First-principles data

[r²SCAN on r²SCAN+rVV10 geometries] uncovered (111) face of iridium, C atom (in C4CrO4; bonded to O and Cr, and to Ir of the surface) of reacted Cr(CO)6 (split into C4CrO4 (on Ir) and 2 × CO (on Ir)), coverage = 0.98/nm2 (remark: other products may be lower): ground-state QTAIM charge of C = 0.80 e, Bader charge on core-ionised C, counting the hole's positive charge = 0.13 e, Bader electrons gained by the adsorbate upon core-hole creation (overestimates the charge transfer) = 1.02
[r²SCAN+rVV10//rev-vdW-DF2] bond scission in CCN* to give CN* and a carbon adatom on the Al-terminated (110) facet of γ-TiAl (remark: the same calculation in rev-vdW-DF2 missed its lab check; the slab's lower magnetic state isn't used): Ea from the adsorbed reactant = 1.20 eV
[ωB97M-V/SMD//B3LYP-D4] aqueous cleavage of the Si-N bond of Si(OPO(OH)2)(OH)2-NHSiH3 (a cluster model of nitride in phosphoric acid) by water, in neat water with 3 additional explicit waters, associative route (remark: this method missed its lab check): Gibbs free energy of the reactant complex relative to the separated reactants at 25 °C = -23.1 kJ/mol, Gibbs energy of activation Δ‡G for TS1 measured from the isolated reactants (formation of the Si-O bond, 25 °C) = 9.5 kJ/mol, free-energy difference at 25 °C (first intermediate, an adduct, minus separated reactants) = 4.1 kJ/mol, Gibbs free energy of the second intermediate (adduct) relative to the separated reactants at 25 °C = -27.0 kJ/mol, Gibbs energy ΔG of the Si–N bond-breaking transition state TS3 at 25 °C referenced to infinitely separated reactants = -10.9 kJ/mol, ΔGPC relative to isolated reactants (T = 25 °C) = -61.4 kJ/mol
[B3LYP-D4/C-PCM] Ge(SiH3)F2–SiH3 + H2O (aqueous Ge–Si cleavage, SiGe cluster model), pure water, 3 explicit water molecules added, direct reaction, no adduct formed (remark: this method missed its lab check; ωB97M-V's barriers for Ge and SiGe are far above those from measured etch rates): increase in Gibbs energy at 25 °C across the pair of points setting the barrier in ωB97M-V = 174.7 kJ/mol